{"compound": "copper", "space_group": "Fm-3m, no. 225", "system": "free-standing (111) slab, 2.27 nm thick,, 11 atomic layers, 300 K, current along [1-21]", "method": "r2SCAN meta-GGA", "remark": "not checked against measurements", "ballistic conductance per unit width at E − EF = -0.2 eV [G₀/nm]": 31.5, "ballistic conductance per unit width at E − EF = -0.1 eV [G₀/nm]": 31.9, "ballistic conductance per unit width at E − EF = +0.1 eV [G₀/nm]": 32.5, "ballistic conductance per unit width at E − EF = +0.2 eV [G₀/nm]": 32.3}
{"compound": "WSi2", "space_group": "I4/mmm", "system": "free-standing 0.68 nm thick (110) film, 3 atomic layers, with 5.6 Cl atoms/nm² adsorbed in an ordered layer on the top face, 300 K, current along [1-10]", "method": "r2SCAN meta-GGA", "remark": "not checked against measurements; magnetic here, unlike the bulk, perhaps spuriously", "G_ball/W [G₀/nm]": 4.55, "specific ballistic conductance Gb/A [×10¹⁵ S/m²]": 0.517, "ballistic conductance per unit area normalised by its bulk value": 3.94, "conductivity relative to bulk at the same constant relaxation time": 2.19, "majority-spin ballistic conductance fraction G_maj/(G_maj + G_min) [%]": 51, "ballistic conductance normalized to the clean-film value in the same crystallographic direction": 0.650}
{"compound": "ruthenium aluminide", "space_group": "Pm-3m, no. 221", "system": "free-standing (100) slab, 1.04 nm thick,, 7 atomic layers, both faces Al-terminated, with 5.6 H atoms/nm² adsorbed in an ordered layer on the top face, 300 K, current along [010]", "method": "PBEsol on rescaled r²SCAN geometries", "remark": "not checked against measurements", "ballistic conductance per unit width at E − EF = -0.2 eV [G₀/nm]": 12.0, "ballistic conductance per unit width at E − EF = -0.1 eV [G₀/nm]": 11.7, "ballistic conductance per unit width at E − EF = +0.1 eV [G₀/nm]": 8.98, "ballistic conductance per unit width at E − EF = +0.2 eV [G₀/nm]": 7.84}
{"compound": "scandium trialuminide", "space_group": "Pm-3m, no. 221", "system": "free-standing (111) slab, 1.89 nm thick,, 8 atomic layers, with 3.5 N atoms/nm² adsorbed in an ordered layer on the top face, 300 K, current along [10-1]", "method": "RPBE on rescaled r²SCAN geometries", "remark": "not checked against measurements", "G_ball/W [G₀/nm]": 8.46, "specific ballistic conductance Gb/A [×10¹⁵ S/m²]": 0.343, "ballistic conductance per unit area normalised by its bulk value": 0.611, "conductivity relative to bulk at the same constant relaxation time": 0.339, "ballistic conductance normalized to the clean-film value in the same crystallographic direction": 0.905}
{"compound": "TaAs", "space_group": "I41md", "system": "free-standing 1.12 nm thick (112) film, 10 atomic layers, unlike faces with the top one Ta-terminated, 300 K, current along [11-1]", "method": "PBEsol + non-self-consistent spin-orbit coupling on rescaled r²SCAN geometries", "remark": "not checked against measurements; functionals differ widely on its moments", "ballistic conductance per unit width at E − EF = -0.2 eV [G₀/nm]": 2.79, "ballistic conductance per unit width at E − EF = -0.1 eV [G₀/nm]": 3.46, "ballistic conductance per unit width at E − EF = +0.1 eV [G₀/nm]": 2.38, "ballistic conductance per unit width at E − EF = +0.2 eV [G₀/nm]": 2.06}
{"compound": "titanium nitride", "space_group": "Fm-3m, no. 225", "system": "free-standing (111) slab, 1.1 nm thick,, 9 atomic layers, both faces Ti-terminated, 300 K, current along [10-1]", "method": "r2SCAN meta-GGA", "remark": "not checked against measurements; magnetic here, unlike the bulk, perhaps spuriously", "G_ball/W [G₀/nm]": 8.40, "specific ballistic conductance Gb/A [×10¹⁵ S/m²]": 0.591, "ballistic conductance per unit area normalised by its bulk value": 0.471, "conductivity relative to bulk at the same constant relaxation time": 0.204, "majority-spin ballistic conductance fraction G_maj/(G_maj + G_min) [%]": 44}
{"compound": "titanium disilicide", "space_group": "Fddd, no. 70", "system": "free-standing (010) slab, 1.24 nm thick,, with a the shortest axis and c the longest, 18 atomic layers, both faces Si-terminated and cut 0.72 Å above the next Ti layer, 300 K, current along [100]", "method": "RPBE on rescaled r²SCAN geometries", "remark": "not checked against measurements", "G_ball/W [G₀/nm]": 9.23, "specific ballistic conductance Gb/A [×10¹⁵ S/m²]": 0.573, "ballistic conductance per unit area normalised by its bulk value": 0.866, "conductivity relative to bulk at the same constant relaxation time": 0.613}
{"compound": "niobium", "space_group": "Im-3m, no. 229", "system": "free-standing (111) slab, 2.97 nm thick,, 31 atomic layers, 300 K, current along [1-21]", "method": "r2SCAN meta-GGA", "remark": "not checked against measurements; a slightly lower magnetic state may exist", "G_ball/W [G₀/nm]": 28.3, "specific ballistic conductance Gb/A [×10¹⁵ S/m²]": 0.738, "ballistic conductance per unit area normalised by its bulk value": 0.397, "conductivity relative to bulk at the same constant relaxation time": 0.177}
{"compound": "Ag", "space_group": "Fm-3m", "system": "free-standing 3.08 nm thick (100) film, 15 atomic layers, 300 K, current along [011]", "method": "r2SCAN meta-GGA", "remark": "not checked against measurements", "ballistic conductance per unit width at E − EF = -0.2 eV [G₀/nm]": 34.3, "ballistic conductance per unit width at E − EF = -0.1 eV [G₀/nm]": 34.8, "ballistic conductance per unit width at E − EF = +0.1 eV [G₀/nm]": 34.6, "ballistic conductance per unit width at E − EF = +0.2 eV [G₀/nm]": 34.9}
{"compound": "Ir", "space_group": "Fm-3m", "system": "free-standing 1.78 nm thick (111) film, 8 atomic layers, with 7.8 O atoms/nm² adsorbed in an ordered layer on the top face, 300 K, current along [1-21]", "method": "r2SCAN meta-GGA", "remark": "not checked against measurements", "ballistic conductance per unit width at E − EF = -0.2 eV [G₀/nm]": 34.1, "ballistic conductance per unit width at E − EF = -0.1 eV [G₀/nm]": 33.1, "ballistic conductance per unit width at E − EF = +0.1 eV [G₀/nm]": 32.9, "ballistic conductance per unit width at E − EF = +0.2 eV [G₀/nm]": 32.9}
{"compound": "tungsten", "space_group": "Im-3m, no. 229", "system": "free-standing (100) slab, 3.01 nm thick,, 19 atomic layers, 300 K, current along [011]", "method": "PBEsol on rescaled r²SCAN geometries", "remark": "not checked against measurements", "G_ball/W [G₀/nm]": 27.8, "specific ballistic conductance Gb/A [×10¹⁵ S/m²]": 0.717, "ballistic conductance per unit area normalised by its bulk value": 0.791, "conductivity relative to bulk at the same constant relaxation time": 0.439}
{"compound": "nickel monoaluminide", "space_group": "Pm-3m, no. 221", "system": "free-standing (110) slab, 0.61 nm thick,, 3 atomic layers, with 8.6 N atoms/nm² adsorbed in an ordered layer on the top face, 300 K, current along [1-10]", "method": "PBEsol on rescaled r²SCAN geometries", "remark": "not checked against measurements", "G_ball/W [G₀/nm]": 3.86, "specific ballistic conductance Gb/A [×10¹⁵ S/m²]": 0.493, "ballistic conductance per unit area normalised by its bulk value": 0.478, "conductivity relative to bulk at the same constant relaxation time": 0.192, "ballistic conductance normalized to the clean-film value in the same crystallographic direction": 0.558}